Simulation summary

Within rev-vdW-DF2, an ordered monolayer of the aminosilane C22H49NSi (O-H* + R-SiMe2(NMe2) → O-SiMe2R* + HNMe2, R = octadecyl) on hydroxylated α-Al2O3(1-102), with 4.1 terminal OH and 4.1 bridging OH per nm² (2.74 molecules per nm², 2 per cell) (remark: this kind of calculation missed its lab check; such tilts were far too large) is found to have an average chain tilt angle with respect to the surface normal of 59 deg.

The complex formed by N on the O site and Sr on the Zr site in monoclinic zirconium dioxide (lowest-energy structure taken separately for each charge) was studied in DD-r²SCAN (remark: not checked against measurements), where its relaxation volume ΔV_rel of the +2 charge state, Fermi energy at the valence band edge equals 16.1 Å³ and its ΔV_rel (q = +2, EF = EC) equals 16.7 Å³.

A Zn atom (bonded to 3 O; to 4 O without the defect; 1.88 Å from the defect) at an O vacancy (charge 0; the missing O was bonded to 4 Zn; nearest metals Zn at 1.6 Å, Zn at 1.8 Å, Zn at 1.9 Å, Zn at 2.6 Å and Ga at 3.5 Å) in non-crystalline In–Ga–Zn oxide with [In]:[Ga]:[Zn] = 1:3:6 was studied in r2SCAN meta-GGA (remark: not checked against measurements; a learned potential made the glass; with the core hole its sign may differ), where its initial-state Zn 1s core-level shift (CLS) from the mean Zn binding energy in the defect-free film equals 0.58 eV and its initial-state ΔBE(Zn 1s) vs. the same atom without the defect equals 0.79 eV.

the gas-phase protolysis MoCl4 + CH3SH → Mo(CH3S)Cl3 + HCl was studied in transition-state theory with Eckart tunneling on CCSD(T)//ωB97X-D3(BJ) (remark: the same calculation in ωB97M-V missed its lab check on rates; its basis overbinds saddles with such heavy atoms, so the barrier is probably too low), where its log10 rate constant (cm3 molecule-1 s-1, 100 °C, high-P limit) equals -17.4, its log10 rate constant (cm3 molecule-1 s-1, 200 °C, high-P limit) equals -16.6, its log10 rate constant (cm3 molecule-1 s-1, 300 °C, high-P limit) equals -16.1 and its log10 rate constant (cm3 molecule-1 s-1, 400 °C, high-P limit) equals -15.7.

N-vacancy defect near the interface between HfO2 and GaN(0001) (0.9 Å into the GaN from interface 2, the N face, (000-1), of GaN against HfO2, total charge +2, reaction: H in the N vacancy → the vacancy + H on a nearby anion) was studied in HSE06 hybrid DFT (remark: one path at one site in one model; the products have a lower arrangement; not checked against measurements), where its reverse reaction barrier equals 1.17 eV and its energy change of the reaction (products minus reactants) equals 0.88 eV.

Within r²SCAN-D4//ωB97X-D3(BJ), the oxidative addition RhCl(CO)2(g) + PH3(g) → RhH(PH2)Cl(CO)2(g) (remark: the same calculation in ωB97M-V missed its lab check on activation energies; the saddle lies below the product) is found to have a 298 K activation enthalpy for the singlet channel measured from the separated-reactant asymptote of -54.1 kJ mol⁻¹.

A free-standing 1.78 nm thick (110) film of ZrN (space group Fm-3m) (11 atomic layers, 300 K, current along [1-10]) was studied in RPBE on rescaled r²SCAN geometries (remark: not checked against measurements), where its conductance per unit width in the ballistic limit (Fermi energy shifted by -0.2 eV) equals 17.8 G₀/nm, its conductance per unit width in the ballistic limit (Fermi energy shifted by -0.1 eV) equals 17.9 G₀/nm, its conductance per unit width in the ballistic limit (Fermi energy shifted by +0.1 eV) equals 19.8 G₀/nm and its conductance per unit width in the ballistic limit (Fermi energy shifted by +0.2 eV) equals 19.1 G₀/nm.

the surface step SiH2I2* → SiH2I* + I* on the Ni termination of δ-Ni2Si(100) (cell axes b < a < c) covered beforehand with 2.9 PF3 per nm² (supercell area of 1.05 nm²) was studied in r²SCAN+rVV10//rev-vdW-DF2 (remark: the same calculation in rev-vdW-DF2 missed its lab check on clean surfaces' barriers; the layer rearranges into a higher form than its reference, and a lower one may exist), where its reverse activation barrier from the separately adsorbed products equals 1.23 eV, its transition-state energy relative to the gas-phase reactant equals -2.05 eV and its change in apparent activation energy relative to the clean surface, both measured from the gas phase equals 0.46 eV.

Within HISS, an N dangling bond (backed by two Si) with added F near the interface of Si3N4 on the polar faces of Al0.25Ga0.75N (1.8 Å into the amorphous Si3N4 from interface 2, the N face, (000-1), of Al0.25Ga0.75N against Si3N4) (remark: one site in one model; a lower structure may be missing; the passivant doesn't stay bonded at the defect; the defect moves or rebonds away from this site; a nearby site is lower; a lower state of another sort isn't counted; the same calculation in HSE06 missed its lab check) is found to have a 0/-2 trap level above the Al0.25Ga0.75N valence band edge of 2.07 eV.

The reaction Hf(CF3COO)* + CF3COOH(g) → Hf(CF3COO)2* + H* (on O) at a top Hf atom (originally bonded to 5 O) on clean a-HfO2 (1.19 nm² supercell) was studied in RPBE//r²SCAN+rVV10 (remark: not checked against measurements; a state may be metastable; one patch of a glass that a learned potential made), where its ΔE of ligand uptake equals -0.68 eV.

Within r2SCAN meta-GGA, an O atom (bonded to 2 In and 1 Ga; 2.86 Å from the defect) at an O vacancy (charge +2; the missing O was bonded to 3 In; nearest metals In at 2.7 Å, In at 2.7 Å, Ga at 2.8 Å, In at 2.9 Å and In at 3.2 Å) in a-InGaO (In:Ga = 1:1) (remark: such values missed their lab check; a learned potential made the glass) is found to have a ¹⁷O NMR quadrupolar coupling parameter C_Q of 5.21 MHz and an asymmetry parameter of the nuclear quadrupole interaction of 0.89.

Within PBEsol on HSE06 geometries, the complex formed by Be on the Al site and Y on the Al site in aluminum nitride (AlN) (charge 0, spin 1/2, about C1 symmetry, nucleus: N with 1 Be at 1.83 Å, 2 Al at 1.92 to 1.94 Å and 1 Y at 2.19 Å, with the most spin) is found to have an isotropic hyperfine parameter A_iso of ¹⁴N of 25.1 MHz, a dipolar hyperfine coupling T of ¹⁴N (A∥ = A_iso + 2T) of 24.9 MHz, a CQ(¹⁴N) of 3.38 MHz and a net spin within the atom's Voronoi cell of 0.530 electrons.

The reaction Mn* + Cl* + C2H6(g) → Mn(C2H5)* + HCl(g) at a top Mn atom (originally bonded to 5 Cl) on MnCl2(10-14) surface (1.58 nm² supercell) was studied in ωB97M-V//r²SCAN+rVV10 (remark: not checked against measurements), where its ΔE of ligand uptake equals 2.70 eV.

the reaction Ru(MeCp)2* → Ru(MeCp)* + (MeCp)* on Ru(0001) precovered with 7.5 NH per nm² (1.59 nm² cell) was studied in harmonic transition-state theory on RPBE//rev-vdW-DF2 (remark: the layer has a lower arrangement that the search missed; DFT didn't follow the whole path; may be too fast, as any rise to the separated fragments isn't counted; the reactant is unbound in this method, so this means little), where its log10 of the forward rate coefficient in s⁻¹ at 200 °C equals -17.8, its log10 of the forward rate coefficient in s⁻¹ at 300 °C equals -12.4 and its log10 of the forward rate coefficient in s⁻¹ at 400 °C equals -8.6.

Lithium interstitial at the B-core 30-degree Shockley partial in boron arsenide (BAs) (space group #216) (Burgers vector 1/6⟨112⟩, line along ⟨110⟩, glide plane (111), core structure: glide set, with its core atoms paired along the line, one defect per 13.5 Å of line) was studied in HSE06 on r²SCAN geometries (remark: the same calculation in r2SCAN missed its lab check in Si; includes the potential of a charged line, which depends on the cell), where its segregation energy to the dislocation with EF at VBM + 0.12 eV, sign chosen so that positive means attraction equals 0.99 eV and its segregation energy to the dislocation with EF at VBM + 1.16 eV, sign chosen so that positive means attraction equals 0.99 eV.

An O atom (bonded to 3 In and 1 Ga; 3.02 Å from the defect) at an O vacancy holding one H (charge +1; as H on metal; the missing O was bonded to 3 In and 1 Zn; nearest metals In at 2.1 Å, In at 2.2 Å, Zn at 2.6 Å, In at 2.7 Å and Zn at 2.9 Å) in non-crystalline In–Ga–Zn oxide with [In]:[Ga]:[Zn] = 3:1:1 was studied in LAK on r²SCAN geometries (remark: such values missed their lab check; a learned potential made the glass; the sign means little, as η is near 1), where its ¹⁷O NMR quadrupolar coupling parameter C_Q equals 1.04 MHz.